Simulation summary

With DFT (r2SCAN), we obtain for an O vacancy with added 2 H near the interface of SiO2 on Si(001) (model 2) (1.4 Å into the amorphous SiO2 from interface 1) (remark: one site in one model; one charge is only metastable; the passivant doesn't stay bonded at the defect; the same calculation in HSE06 missed its lab check) a trap energy E_T − E_V for the +2/0 transition, referenced to the Si valence band of -1.64 eV and a trap energy E_T − E_V for the +1/0 transition, referenced to the Si valence band of -3.55 eV.
With hybrid DFT (HSE06), we obtain for a silicon vacancy near the interface of HfO2/SiO2 on the (110) surface of Si (4.4 Å into the Si from interface 4, the lower (110) face of Si against SiO2, at a site bonded to 4 Si) (remark: one site in one model; a nearby site is lower; a lower state of another sort isn't counted; a broken-symmetry spin state; this method missed its lab check) a trap energy E_T − E_V for the +1/0 transition, referenced to the Si valence band of 0.09 eV, a separation of the Si conduction-band bottom from the +1/0 charge-state transition level, E_CBM − ε of 1.03 eV, a (+1/0) charge transition level above the a-HfO2 VBM of 2.66 eV, an E_C − E_t (+1/0, a-HfO2) of 2.89 eV, a (+1/0) charge transition level above the a-SiO2 VBM of 3.67 eV and an E_C − E_t (+1/0, a-SiO2) of 3.80 eV.